DFT results

Sn3Si2 [R3m, No. 160] was studied in r2SCAN, where its formation energy from the elements equals 0.1 eV atom⁻¹.
Within HSE06, Ti3ZrBi2P2 [P-3m1, No. 164] (ordered, space group P3m1, 4% unlike pairs) (remark: doubtful: it includes the strain energy of another functional's geometry) is found to have a formation energy from the elements of -0.9 eV atom⁻¹.
IrRh6Cd [P4/mmm, No. 123] was studied in HSE06, where its formation energy from the elements equals 0.0 eV atom⁻¹.
BaSn3S4 [Cmmm, No. 65] was studied in PET-OMat-S (machine-learned potential), where its formation energy from the elements equals -0.8 eV atom⁻¹.
Within PET-OMAD-S (machine-learned potential), LiVOsSn [F-43m, No. 216] is found to have a formation energy from the elements of -0.2 eV atom⁻¹.
Within HSE06, Ta2Co [I4/mcm, No. 140] is found to have a formation energy from the elements of -0.1 eV atom⁻¹.
Pt3Cu2 [R-3m] was studied in r2SCAN+SOC, where its formation energy from the elements equals -0.1 eV atom⁻¹.
double perovskite Pb2FeMoO6 was studied in LAK (remark: doubtful: it includes the strain energy of another functional's geometry), where its formation energy from the elements equals -1.8 eV atom⁻¹.
Within GAM, WMo2S2Se2Te2 [P3m1, No. 156] (ordered, space group P3m1, 4% unlike pairs) (remark: doubtful: it includes the strain energy of another functional's geometry) is found to have a formation energy from the elements of -0.2 eV atom⁻¹.
Within r2SCAN, BaYLiSe3 [P21/m, No. 11] is found to have a formation energy from the elements of -2.1 eV atom⁻¹.
Within PBEsol, AgCdInSe3 [Cm, No. 8] (ordered, space group Cm, 57% unlike pairs) is found to have a formation energy from the elements of -0.4 eV atom⁻¹.
Within HSE06, K2PdH3Cl [Amm2, No. 38] is found to have a formation energy from the elements of -0.7 eV atom⁻¹.
Within RPA@r2SCAN, NCl [Fm-3m, No. 225] (remark: doubtful: it includes the strain energy of another functional's geometry) is found to have a formation energy from the elements of 2.6 eV atom⁻¹.
TaAlF5 [Immm] was studied in LAK (remark: doubtful: it includes the strain energy of another functional's geometry), where its formation energy from the elements equals -2.8 eV atom⁻¹.
BeZn3TeS3 [Ima2] was studied in PBEsol, where its formation energy from the elements equals -0.7 eV atom⁻¹.
MnFeCo20Ni2 [Amm2] was studied in BEEF-vdW (remark: doubtful: it includes the strain energy of another functional's geometry), where its formation energy from the elements equals 0.1 eV atom⁻¹.
PtMo2Se4Te2 [P-6m2, No. 187] was studied in SCAN+rVV10, where its formation energy from the elements equals -0.4 eV atom⁻¹.
Al2TeS [P4/mmm, No. 123] was studied in PBEsol, where its formation energy from the elements equals -0.3 eV atom⁻¹.
ZrSn3S7Te [P3m1, No. 156] was studied in HSE06 (remark: doubtful: it includes the strain energy of another functional's geometry), where its formation energy from the elements equals -0.7 eV atom⁻¹.
Within LDA, C15H10Se2 [P-1] (remark: doubtful: it includes the strain energy of another functional's geometry) is found to have a formation energy from the elements of 0.1 eV atom⁻¹.
HfNiSi3 [P2/m, No. 10] was studied in AM05 (remark: doubtful: it includes the strain energy of another functional's geometry), where its formation energy from the elements equals -0.6 eV atom⁻¹.
Hf2OsSi2 [C2/m] was studied in SOGGA (remark: doubtful: it includes the strain energy of another functional's geometry), where its formation energy from the elements equals -0.9 eV atom⁻¹.
Within r2SCAN, InScN2 [P3m1, No. 156] is found to have a formation energy from the elements of -1.0 eV atom⁻¹.
Sc2GeN [P63/mmc] was studied in PBEsol, where its formation energy from the elements equals -1.4 eV atom⁻¹.
Within BEEF-vdW, CoPtAl2 [R3, No. 146] (remark: doubtful: it includes the strain energy of another functional's geometry) is found to have a formation energy from the elements of -0.7 eV atom⁻¹.
Within r2SCAN+rVV10, Ta4AuC2As [P-6m2] (remark: doubtful: it includes the strain energy of another functional's geometry) is found to have a formation energy from the elements of -0.6 eV atom⁻¹.
Within LDA, Cd2HgSSe2 [P-3m1] is found to have a formation energy from the elements of -0.4 eV atom⁻¹.
In5AlP4Sb2 [Pmm2, No. 25] was studied in PBEsol, where its formation energy from the elements equals -0.2 eV atom⁻¹.
Within LDA, Mg2KAlTe4 [I-42m, No. 121] (remark: doubtful: it includes the strain energy of another functional's geometry) is found to have a formation energy from the elements of -0.7 eV atom⁻¹.
Within rVV10, Te2SbAsCl2 [Cm, No. 8] is found to have a formation energy from the elements of -0.5 eV atom⁻¹.
PtPd2In [P4/mmm] was studied in LDA, where its formation energy from the elements equals -0.4 eV atom⁻¹.
Within r2SCAN, IrGa2O6 [Pnnm, No. 58] is found to have a formation energy from the elements of -1.4 eV atom⁻¹.